DFT results

With r²SCAN, we obtain for the Ag2GaAlTe4(1 0 1) surface (I-4, #82) a surface energy of 0.30 J/m2.

With r²SCAN, we obtain for the (110) surface of Pm2YSi2 (P4/mbm) a surface energy of 1.29 J/m2.